Simulation summary

At the PBEsol on rescaled r²SCAN geometries level, a free-standing 4.02 nm thick (110) film of IrAl [Pm-3m] (number of atomic layers N = 19) shows a density of states at the Fermi level of 0.216 states/(eV atom).
At the DFT (r2SCAN) level, a free-standing 1.76 nm thick (11-20) film of TaN (tantalum nitride) [P-6m2] (number of atomic layers N = 12) (remark: magnetic here, unlike the bulk, perhaps spuriously) shows a density of states at the Fermi level of 0.168 states/(eV atom).
At the r²SCAN on PBEsol geometries level, randomly placed interstitial H atoms in Cu [Fm-3m] (2.9 per 100 lattice sites) shows a density of states at the Fermi level of 0.28 states/(eV atom).
According to PBEsol on rescaled r²SCAN geometries, a free-standing 0.44 nm diameter [010] nanowire of TiSi<sub>2</sub> (titanium disilicide) [Fddd] (crystal axes a, b, c in increasing length, each repeating unit containing 9 atoms as Ti<sub>3</sub>Si<sub>6</sub>) (remark: partly reconstructed from the ideal cut) has a density of states at the Fermi level (broadened, with the Fermi level inside its gap) of 0.0118 states/(eV atom).
At the PBEsol + non-self-consistent spin-orbit coupling on rescaled r²SCAN geometries level, a free-standing 0.6 nm diameter [110] nanowire of Mo (molybdenum) [Im-3m] (8-atom repeat unit) (remark: functionals differ widely on its moments) shows a density of states at the Fermi level of 2.64 states/(eV atom).
At the DFT (r2SCAN) level, a free-standing 1.16 nm thick (100) film of Ir (iridium) [Fm-3m] (slab of 6 atomic layers, ordered F adlayer (6.7 atoms/nm²) on the top surface) shows a density of states at the Fermi level (per atom of the conductor) of 0.893 states/(eV atom).
According to r²SCAN on PBEsol geometries, randomly placed interstitial H atoms in Al<sub>3</sub>Sc (scandium trialuminide) [Pm-3m] (concentration of 12.0 per 100 lattice sites, initially placed at the site identified by a DFT search) (remark: the interstitials may not be on their most stable site) has a density of states at the Fermi level of 0.30 states/(eV atom).
At the DFT (PBEsol) level, randomly placed interstitial C atoms in WSi2 [I4/mmm] (12.2 per 100 lattice sites) (remark: the interstitials may not be on their most stable site; a cell changed shape, which a film might not allow) shows a density of states at the Fermi level of 0.23 states/(eV atom).
At the DFT (r2SCAN) level, a free-standing 0.43 nm diameter [010] nanowire of NiSi [Pnma] (4 atoms per repeat, as Ni2Si2) shows a density of states at the Fermi level (broadened, with the Fermi level inside its gap) of 0.0024 states/(eV atom).
According to RPBE on rescaled r²SCAN geometries, a free-standing 1.49 nm diameter [111] nanowire of NiAl [Pm-3m] (74 atoms per repeat, as Al37Ni37) has a density of states at the Fermi level of 0.556 states/(eV atom).
According to r²SCAN on PBEsol geometries, randomly placed interstitial B atoms in Ta [Im-3m] (12.0 per 100 lattice sites) has a density of states at the Fermi level of 0.91 states/(eV atom).
According to DFT (PBEsol), randomly placed Si atoms on Mo sites in MoSi<sub>2</sub> (molybdenum disilicide) [I4/mmm] (Mo-site fraction 17%, overall site fraction 5.8/100) has a density of states at the Fermi level of 0.25 states/(eV atom).
According to r²SCAN on PBEsol geometries, antisite disorder in PtAl [P213] (long-range order parameter 0.75, where 1 is ordered and 0 random) has a density of states at the Fermi level of 0.27 states/(eV atom) and an energy above the perfect crystal of 0.209 eV/atom.